{"formula": "sinoite (disilicon dinitride oxide)", "case": "H interstitial defect, minimum-energy geometry along the jump path", "xc": "r2SCAN", "remark": "a rival form or path lies close; not checked against measurements", "lowest principal value of the force dipole tensor at defect charge q = +1, Fermi level at the top of the valence band (positive when it dilates the crystal) [eV]": -4.9, "intermediate principal component of the defect elastic dipole in charge state +1, Fermi energy at the valence-band maximum, positive for a defect that expands the host [eV]": -3.3, "largest principal value of the elastic dipole tensor in charge state +1 with the Fermi level at the VBM (positive for lattice expansion) [eV]": -2.3}
{"formula": "carbon", "sg": "Fd-3m, #227", "case": "B–vacancy pair (B_C–v_C), most stable configuration of each charge state", "xc": "r2SCAN", "lowest principal value of the force dipole tensor at defect charge q = -1, Fermi level at the top of the valence band (positive when it dilates the crystal) [eV]": -8.1, "intermediate principal component of the defect elastic dipole in charge state -1, Fermi energy at the valence-band maximum, positive for a defect that expands the host [eV]": 9.3, "largest principal value of the elastic dipole tensor in charge state -1 with the Fermi level at the VBM (positive for lattice expansion) [eV]": 9.3}